Within PBEsol+DMFT, MnFe2Ni in P4/mmm (-0.8% biaxial strain in the (001) plane) is found to have a maximum dynamically screened moment of a d shell in the paramagnetic state of 1.063 μ_B, a max. d-shell μ_inst of 2.152 μ_B and a quasiparticle mass renormalization of 2.255.
Sr2Pd3ZnGe4 in P-4m2 (-1% uniaxial strain along [001]) was studied in PBEsol, where its computed bandgap equals 0.00 eV.
Pb5Si4C3 in No. 6 was studied in HSE06 (remark: doubtful: it includes the strain energy of another functional's geometry), where its E_form equals 0.75 eV/atom.
Sc8Ru2ZnHg in No. 139 was studied in PET-OMat-S (machine-learned potential), where its arithmetic mean of the Voigt and Reuss shear moduli equals 31.41 GPa, its VRH Young's modulus equals 81.98 GPa, its stiffness matrix element C11 equals 113.5 GPa, its stiffness matrix element C12 equals 52.42 GPa, its stiffness matrix element C13 equals 58.59 GPa and its stiffness matrix element C33 equals 75.97 GPa.